{"compound": "Ca₂IrNi₃P₄", "space_group": "#115", "method": "PET-OMat-S (machine-learned potential)", "shear modulus (Hill average) [GPa]": 52.58, "Young's modulus (Hill average) [GPa]": 138.7, "elastic constant C11 [GPa]": 185.7, "elastic constant C12 [GPa]": 85.33, "elastic constant C13 [GPa]": 99.48, "elastic constant C33 [GPa]": 218.0}
{"compound": "zinc-blende cadmium selenide", "space_group": "#216", "method": "DFT (r2SCAN)", "shear modulus (Hill average) [GPa]": 15.27, "Young's modulus (Hill average) [GPa]": 41.73, "elastic constant C11 [GPa]": 63.36, "elastic constant C12 [GPa]": 46.46, "elastic constant C44 [GPa]": 22.67, "observed": "CdSe (F-43m): Young's modulus 53 GPa (film, on GaSb (211)B substrate, nanoindentation); CdSe (P63mc): shear modulus 15.3 GPa"}
{"compound": "SrLi₂Ag", "space_group": "#63", "method": "DFT (r2SCAN)", "shear modulus (Hill average) [GPa]": 10.78, "Young's modulus (Hill average) [GPa]": 27.63, "Poisson's ratio (Hill average)": 0.282, "longitudinal speed of sound in a polycrystal [km/s]": 3.285, "transverse speed of sound in a polycrystal [km/s]": 1.810, "elastic Debye temperature [K]": 201.6}
{"compound": "ZrTi₂Ta₆", "space_group": "#12", "method": "PET-OMat-S (machine-learned potential)", "shear modulus (Hill average) [GPa]": 28.92, "Young's modulus (Hill average) [GPa]": 81.29, "Poisson's ratio (Hill average)": 0.406, "longitudinal speed of sound in a polycrystal [km/s]": 3.788, "transverse speed of sound in a polycrystal [km/s]": 1.509, "elastic Debye temperature [K]": 192.5}
{"compound": "Sc₄Ag₂TlAl", "space_group": "#166", "method": "PET-OMat-S (machine-learned potential)", "shear modulus (Hill average) [GPa]": 31.49, "Young's modulus (Hill average) [GPa]": 82.76, "elastic constant C11 [GPa]": 132.1, "elastic constant C12 [GPa]": 51.42, "elastic constant C13 [GPa]": 41.34, "elastic constant C33 [GPa]": 135.6}
{"compound": "Ti4MoRh3", "space_group": "P4/mmm", "method": "PET-OMat-S (machine-learned potential)", "shear modulus (Hill average) [GPa]": 32.92, "Young's modulus (Hill average) [GPa]": 93.00, "elastic constant C11 [GPa]": 204.3, "elastic constant C12 [GPa]": 196.7, "elastic constant C13 [GPa]": 122.0, "elastic constant C33 [GPa]": 307.4}
{"compound": "MnCo₂Al", "space_group": "#123", "method": "PET-OMat-S (machine-learned potential)", "shear modulus (Hill average) [GPa]": 97.09, "Young's modulus (Hill average) [GPa]": 247.7, "highest zone-centre vibration of the computed cell [cm⁻¹]": 385.2, "energy relative to the Fm-3m order [meV/atom]": 27.44, "Poisson's ratio (Hill average)": 0.276, "longitudinal speed of sound in a polycrystal [km/s]": 6.602}
{"compound": "COTe", "space_group": "#160", "method": "rVV10", "shear modulus (Hill average) [GPa]": 5.03, "Young's modulus (Hill average) [GPa]": 12.72, "elastic constant C11 [GPa]": 12.66, "elastic constant C12 [GPa]": 5.00, "elastic constant C13 [GPa]": 2.83}
{"compound": "VNiSb", "space_group": "#194", "method": "SevenNet-0 (machine-learned potential)", "shear modulus (Hill average) [GPa]": 28.34, "Young's modulus (Hill average) [GPa]": 79.08, "highest zone-centre vibration of the computed cell [cm⁻¹]": 227.7, "Poisson's ratio (Hill average)": 0.395, "longitudinal speed of sound in a polycrystal [km/s]": 4.352, "transverse speed of sound in a polycrystal [km/s]": 1.812}
{"compound": "YbCd2P2", "space_group": "P-3m1", "method": "DFT-PBEsol", "shear modulus (Hill average) [GPa]": 38.09, "Young's modulus (Hill average) [GPa]": 96.24, "elastic constant C11 [GPa]": 125.8, "elastic constant C12 [GPa]": 47.78, "elastic constant C13 [GPa]": 40.64, "elastic constant C33 [GPa]": 103.9}
{"compound": "Zr4MoN4", "space_group": "I4/m", "method": "PET-OMAD-S (machine-learned potential)", "shear modulus (Hill average) [GPa]": 116.8, "Young's modulus (Hill average) [GPa]": 297.3, "elastic constant C11 [GPa]": 377.2, "elastic constant C12 [GPa]": 185.1, "elastic constant C13 [GPa]": 87.29, "elastic constant C33 [GPa]": 484.4}
{"compound": "Zr₂VCr₂N₅", "space_group": "#160", "method": "SevenNet-l3i5 (machine-learned potential)", "shear modulus (Hill average) [GPa]": 72.05, "Young's modulus (Hill average) [GPa]": 198.5, "elastic constant C11 [GPa]": 378.1, "elastic constant C12 [GPa]": 259.6, "elastic constant C13 [GPa]": 217.2, "elastic constant C33 [GPa]": 316.2}
{"compound": "KBiSTe", "space_group": "#160", "method": "SevenNet-0 (machine-learned potential)", "shear modulus (Hill average) [GPa]": 11.25, "Young's modulus (Hill average) [GPa]": 29.67, "elastic constant C11 [GPa]": 44.73, "elastic constant C12 [GPa]": 21.29, "elastic constant C13 [GPa]": 18.98, "elastic constant C33 [GPa]": 38.59}
{"compound": "BaYCuTe2Se", "space_group": "Cmc21", "method": "PET-OMat-S (machine-learned potential)", "shear modulus (Hill average) [GPa]": 17.58, "Young's modulus (Hill average) [GPa]": 45.39, "Poisson's ratio (Hill average)": 0.291, "longitudinal speed of sound in a polycrystal [km/s]": 3.234, "transverse speed of sound in a polycrystal [km/s]": 1.757, "elastic Debye temperature [K]": 187.2}
{"compound": "Rb₂NaBi", "space_group": "#194", "system": "using the K₂NaBi cell parameters", "method": "PET-MAD-S 1.6 (machine-learned potential)", "shear modulus (Hill average) [GPa]": 10.39, "Young's modulus (Hill average) [GPa]": 25.79, "elastic constant C11 [GPa]": 33.63, "elastic constant C12 [GPa]": 8.98, "elastic constant C13 [GPa]": 8.01, "elastic constant C33 [GPa]": 32.13}
{"compound": "Sc₆Sn₂N", "space_group": "#164", "method": "SevenNet-0 (machine-learned potential)", "shear modulus (Hill average) [GPa]": 17.57, "Young's modulus (Hill average) [GPa]": 49.17, "elastic constant C11 [GPa]": 114.0, "elastic constant C12 [GPa]": 72.50, "elastic constant C13 [GPa]": 63.98, "elastic constant C33 [GPa]": 105.2}
{"compound": "Zn4S2SeTe", "space_group": "I-42m", "method": "Stillinger-Weber (force field)", "shear modulus (Hill average) [GPa]": 34.77, "Young's modulus (Hill average) [GPa]": 91.33, "elastic constant C11 [GPa]": 118.0, "elastic constant C12 [GPa]": 63.87, "elastic constant C13 [GPa]": 63.69, "elastic constant C33 [GPa]": 114.9}
{"compound": "CaNi₂Al", "space_group": "#123", "method": "SevenNet-l3i5 (machine-learned potential)", "shear modulus (Hill average) [GPa]": 38.75, "Young's modulus (Hill average) [GPa]": 101.4, "elastic constant C11 [GPa]": 112.7, "elastic constant C12 [GPa]": 73.98, "elastic constant C13 [GPa]": 66.19, "elastic constant C33 [GPa]": 163.7}
{"compound": "Zr₅S₈", "space_group": "#166", "method": "MACE-MPA-0 (machine-learned potential)", "shear modulus (Hill average) [GPa]": 38.33, "Young's modulus (Hill average) [GPa]": 96.37, "elastic constant C11 [GPa]": 131.9, "elastic constant C12 [GPa]": 40.09, "elastic constant C13 [GPa]": 40.53, "elastic constant C33 [GPa]": 95.54}
{"compound": "γ-H₄NI", "method": "r²SCAN+D3(BJ)", "shear modulus (Hill average) [GPa]": 8.61, "Young's modulus (Hill average) [GPa]": 21.41, "elastic constant C11 [GPa]": 25.67, "elastic constant C12 [GPa]": 14.10, "elastic constant C13 [GPa]": 5.22}
{"compound": "PbSn₂HgTe₄", "space_group": "#65", "method": "PET-MAD-S 1.6 (machine-learned potential)", "shear modulus (Hill average) [GPa]": 16.84, "Young's modulus (Hill average) [GPa]": 44.49, "Poisson's ratio (Hill average)": 0.321, "longitudinal speed of sound in a polycrystal [km/s]": 2.921, "transverse speed of sound in a polycrystal [km/s]": 1.500, "elastic Debye temperature [K]": 157.5}
{"compound": "CsHfCl3", "space_group": "P63/mmc", "method": "MACE-MPA-0 (machine-learned potential)", "shear modulus (Hill average) [GPa]": 10.96, "Young's modulus (Hill average) [GPa]": 28.48, "elastic constant C11 [GPa]": 31.83, "elastic constant C12 [GPa]": 16.97, "elastic constant C13 [GPa]": 13.40, "elastic constant C33 [GPa]": 69.74}
{"compound": "In₂C₃N₆", "space_group": "#12", "method": "DFT (r2SCAN)", "shear modulus (Hill average) [GPa]": 35.28, "Young's modulus (Hill average) [GPa]": 94.90, "Poisson's ratio (Hill average)": 0.345, "longitudinal speed of sound in a polycrystal [km/s]": 5.727, "transverse speed of sound in a polycrystal [km/s]": 2.785}
{"compound": "KLiZnTe₂", "space_group": "#119", "method": "DFT (LDA)", "shear modulus (Hill average) [GPa]": 14.14, "Young's modulus (Hill average) [GPa]": 36.83, "elastic constant C11 [GPa]": 67.94, "elastic constant C12 [GPa]": 11.76, "elastic constant C13 [GPa]": 16.94}